DFT results

We ran r2SCAN+SOC on La5RuPb3 in P6_3/mcm, no. 193 (r2SCAN structure) and found that its specific Sharvin conductance, (0001) plane is 0.237 ×10¹⁵ S/m², its specific Sharvin conductance, (10-10) plane is 0.107 ×10¹⁵ S/m², its specific Sharvin conductance, (11-20) plane is 0.109 ×10¹⁵ S/m² and its specific Sharvin conductance, (10-11) plane is 0.192 ×10¹⁵ S/m². When Sc2Ni2Sn in P4/mbm, no. 127 (r2SCAN structure) is calculated with r2SCAN, the specific Sharvin conductance, (001) plane is 0.767 ×10¹⁵ S/m², the specific Sharvin conductance, (100) plane is 0.440 ×10¹⁵ S/m², the specific Sharvin conductance, (110) plane is 0.419 ×10¹⁵ S/m², the specific Sharvin conductance, (101) plane is 0.761 ×10¹⁵ S/m² and the specific Sharvin conductance, (111) plane is 0.739 ×10¹⁵ S/m². We ran r2SCAN on Li2IrIn in F-43m, no. 216 (r2SCAN structure) and found that its specific Sharvin conductance, (001) plane is 0.663 ×10¹⁵ S/m², its specific Sharvin conductance, (110) plane is 0.640 ×10¹⁵ S/m² and its specific Sharvin conductance, (111) plane is 0.635 ×10¹⁵ S/m². When YNiGe in Pnma, no. 62 (r2SCAN structure, axes b < a < c) is calculated with HSE06, the specific Sharvin conductance, (001) plane is 0.376 ×10¹⁵ S/m², the specific Sharvin conductance, (100) plane is 0.425 ×10¹⁵ S/m², the specific Sharvin conductance, (010) plane is 0.589 ×10¹⁵ S/m², the specific Sharvin conductance, (110) plane is 0.547 ×10¹⁵ S/m², the specific Sharvin conductance, (101) plane is 0.408 ×10¹⁵ S/m² and the specific Sharvin conductance, (011) plane is 0.553 ×10¹⁵ S/m².